First-principles data

When Y₃Sc₃FeSb₂ (space group No. 38) is calculated with LAK, the calculated band gap is 0.00 eV.
We ran PBE on ordered MgSn₀.₅Si₀.₅N₂ (space group No. 82) ([100] axis strained uniaxially by -0.75%) and found that its calculated band gap is 2.04 eV.
We ran PBE+D3(BJ) on PbGeBr₆ (space group No. 149) and found that its D_calc is 4.536 g/cm³, its ⟨dNN⟩ is 2.584 Å, its cell parameter a is 7.084 Å, its lattice constant c is 6.397 Å and its avg. NN distance at the Br site (2 neighbors) is 2.770 Å.
When 2H-WSe₂ (space group No. 194) is calculated with PBE+D3(BJ), the lowest ω_opt(Γ) (< 0 if imaginary) is 26.39 1/cm and the direction-averaged optical dielectric constant is 13.06.